DFT results

La2Co2I (P-6m2); HISS; density of states N(E) averaged over approximately EF ± 0.2 eV 0.509 states/eV per atom
NaCl-type chromium monocarbide, +1.6% biaxial strain in the (110) plane, other dimensions held; LDA; density of states N(E) averaged over approximately EF ± 0.2 eV 1.092 states/eV per atom; average band velocity magnitude at EF 3.064 10⁵ m/s; largest on-site spin moment 0.002 Bohr magnetons
LaMoN2 (P4/mmm); r²SCAN; density of states N(E) averaged over approximately EF ± 0.2 eV 0.317 states/eV per atom; average band velocity magnitude at EF 6.938 10⁵ m/s; direction-averaged Drude plasma frequency 5.379 eV; in-plane Drude plasma frequency 6.044 eV; Drude ħω_p (c-axis component) 3.708 eV; orientation-averaged ρλ product 12.09 10⁻¹⁶ Ω m²
VSe (P63/mmc); WC (remark: not the ground state); density of states N(E) averaged over approximately EF ± 0.2 eV 0.966 states/eV per atom; average band velocity magnitude at EF 2.374 10⁵ m/s; DOS spin polarization near EF 58.85 %; largest on-site spin moment 2.262 Bohr magnetons
RuPt (P4/nmm); r²SCAN; density of states N(E) averaged over approximately EF ± 0.2 eV 0.820 states/eV per atom; average band velocity magnitude at EF 5.652 10⁵ m/s
VMoN (P4/nmm); GGA-PBEsol; density of states N(E) averaged over approximately EF ± 0.2 eV 0.552 states/eV per atom
HfTaNbC2 (Imm2); HSE; density of states N(E) averaged over approximately EF ± 0.2 eV 0.232 states/eV per atom; Hill-averaged shear modulus GH 150.3 GPa; Young's modulus E in the Hill approximation 369.6 GPa; Hill-averaged Poisson ratio 0.229; vL (polycrystal) 6.088 km s⁻¹; transverse sound velocity vt of the polycrystalline aggregate 3.609 km s⁻¹
Ti3C (R-3c), on the lattice of Ti3O; HSE; density of states N(E) averaged over approximately EF ± 0.2 eV 0.357 states/eV per atom
Ir2AuZn4 (Cmmm); r2SCAN-L; density of states N(E) averaged over approximately EF ± 0.2 eV 0.261 states/eV per atom
BaLaSi2Ge2 (P-3m1), on the lattice of BaLaAl2Ge2; r2SCAN+D3(BJ); density of states N(E) averaged over approximately EF ± 0.2 eV 0.503 states/eV per atom
Ru4PtAl5 (P4/mmm); r2SCAN-L; density of states N(E) averaged over approximately EF ± 0.2 eV 0.628 states/eV per atom
NbW2S4Te2 (Cm); r2SCAN+rVV10; density of states N(E) averaged over approximately EF ± 0.2 eV 0.353 states/eV per atom
TaV2Mo5 (I4/mmm), on the lattice of TaNb2Mo5; GGA-PBEsol; density of states N(E) averaged over approximately EF ± 0.2 eV 0.587 states/eV per atom
molybdenum mononitride (R3m); HSE; density of states N(E) averaged over approximately EF ± 0.2 eV 0.288 states/eV per atom; average band velocity magnitude at EF 8.289 10⁵ m/s
Ca2Mg2Au4AlGa (C222), -3% biaxial strain in the (010) plane; r²SCAN (remark: doubtful); density of states N(E) averaged over approximately EF ± 0.2 eV 0.393 states/eV per atom
Nb3Ru (Immm); HSE; density of states N(E) averaged over approximately EF ± 0.2 eV 0.466 states/eV per atom; average band velocity magnitude at EF 6.337 10⁵ m/s
Hf3WN4 (Cmmm); r²SCAN; density of states N(E) averaged over approximately EF ± 0.2 eV 0.270 states/eV per atom
Cu3S (Cmcm); BEEF-vdW (remark: doubtful: it relaxed to a cell whose proportions differ from the given one's by over 8%); density of states N(E) averaged over approximately EF ± 0.2 eV 0.411 states/eV per atom
Ti3Mo2Pt (P4/mmm), at 2 GPa; r²SCAN; density of states N(E) averaged over approximately EF ± 0.2 eV 0.955 states/eV per atom
Cd4Cu (I4/mmm); HSE; density of states N(E) averaged over approximately EF ± 0.2 eV 0.275 states/eV per atom
Ta2Co3Cu (R-3m), +2.25% shear strain between [0001] and [1-100]; GGA-PBEsol; density of states N(E) averaged over approximately EF ± 0.2 eV 1.048 states/eV per atom; E_strain 2.010 meV per atom; shear stress component 2.341 GPa
Ti3MoN2 (Imm2); HSE (remark: doubtful: the average over energy may be far from the value at the Fermi level itself, and can even change the other way); density of states N(E) averaged over approximately EF ± 0.2 eV 0.472 states/eV per atom
Ta2AsP (Pmc2_1); r²SCAN; density of states N(E) averaged over approximately EF ± 0.2 eV 0.358 states/eV per atom
Mg8In (I4/mmm); GGA-PBEsol; density of states N(E) averaged over approximately EF ± 0.2 eV 0.397 states/eV per atom; Hill-averaged shear modulus GH 19.86 GPa; Young's modulus E in the Hill approximation 51.06 GPa; elastic tensor component C11 66.73 GPa; elastic tensor component C12 21.44 GPa; elastic tensor component C13 30.93 GPa